First-principles data

* amorphous SiO2 with 4.1 OH per nm², reaction O-H* + Hf(MeCp)2Me(OMe) → O-Hf(MeCp)2(OMe)* + CH4 (Hf(MeCp)2Me(OMe) = methoxo(methyl)bis(methylcyclopentadienyl)hafnium) at a full inhibitor layer of bis(dimethylamino)dimethylsilane (bound by SiMe2(NMe2)2 + H* → SiC4H12N* + C2H7N; 2.1 per nm²), 1.45 nm² cell, gas at 10 Pa: transition-state theory on optB88-vdW//r2SCAN+rVV10 (remark: not checked against measurements; one patch of a glass that a learned potential made; the slab has a lower form; with estimated vibrations) log10 of the net turnover frequency in s⁻¹ at 150 °C, neglecting competing reactions -6.0, log10 of the net turnover frequency in s⁻¹ at 250 °C, neglecting competing reactions -5.2, log10 of the net turnover frequency in s⁻¹ at 350 °C, neglecting competing reactions -4.7
* amorphous Si3N4 with 4.3×10¹⁴ cm⁻² NH2 and 4.3×10¹⁴ cm⁻² NH, reaction N-H* + SiMe2(NMe2)2 → N-SiMe2(NMe2)* + HNMe2 (SiMe2(NMe2)2 = bis(dimethylamino)dimethylsilane), 1.16 nm² cell, gas at 10 Pa: transition-state theory on optB88-vdW//r2SCAN+rVV10 (remark: r2SCAN+rVV10 missed its lab check on sticking probabilities; its edge-sharing tetrahedra may be unusually reactive; one patch of a glass that a learned potential made; the slab has a lower form) log10 of the net turnover frequency in s⁻¹ at 150 °C, neglecting competing reactions -9.8, log10 of the net turnover frequency in s⁻¹ at 250 °C, neglecting competing reactions -8.5, log10 of the net turnover frequency in s⁻¹ at 350 °C, neglecting competing reactions -7.6, log10 of the net turnover frequency in s⁻¹ at 450 °C, neglecting competing reactions -6.9